Calculated properties

ordered Sn0.25Si0.25Ge0.5 (space group P3m1), Sn-site Nb, +2% biaxial strain in the (0001) plane, 1/9 doping / PBE / density of electronic states g(E) within roughly 0.4 eV on either side of the Fermi level 0.169 states/eV per atom
ZnGeCl6, 2D sheet / HSE03 / CBM depth below vacuum 4.9 eV